Computed values

Q: What does PBEsol+DMFT give for D019 Fe₃Ga (space group P6₃/mmc) (uniaxial strain ε = +2% along [0001])?
A: The maximum PM-phase persistent d-shell moment is 1.522 Bohr magnetons, the highest instantaneous on-site magnetic moment of the d electrons is 2.212 Bohr magnetons and the quasi-particle mass in units of the bare band mass is 3.915.

Q: What does LDA give for GeMn₂SiY (space group I4mm)?
A: The formation energy per atom is -0.6 eV atom⁻¹.

Q: What does PET-OMAD-S (machine-learned potential) give for HfGa2-type Al₂Ti (biaxial ε∥ = +1.5%, (001) plane)?
A: The ΔE vs. the undeformed cell is 4.388 meV atom⁻¹ and the mean in-plane stress σ∥ (positive = tensile) is 3.013 GPa.

Task: estimate the PBEsol result for α-WB (space group I41/amd) (+3% uniaxial strain along [100]).
Answer: near-Fermi-level density of states (DOS, window half-width ≈ 0.2 eV) 0.303 states/eV per atom, ΔE vs. the undeformed cell 11.31 meV atom⁻¹ and uniaxial normal stress (compression negative) 11.76 GPa

Task: estimate the PBEsol result for CGaTi₂ MAX phase (ε_biax = +3% in the (11-20) plane, all other strains zero).
Answer: near-Fermi-level density of states (DOS, window half-width ≈ 0.2 eV) 0.339 states/eV per atom, ΔE vs. the undeformed cell 23.68 meV atom⁻¹ and mean in-plane stress σ∥ (positive = tensile) 9.772 GPa

Q: What does B3LYP give for Br₆CaPbRb₂ (space group Fm-3m)?
A: The volume is 42 A^3/atom.

Task: estimate the LDA result for AgAuIn₅Ni₅ (space group Cm).
Answer: near-Fermi-level density of states (DOS, window half-width ≈ 0.4 eV) 0.494 states/eV per atom

Task: estimate the r2SCAN+D3(BJ) result for AgBC₄N₃P (space group R3m).
Answer: CBM effective mass 3.36 m_e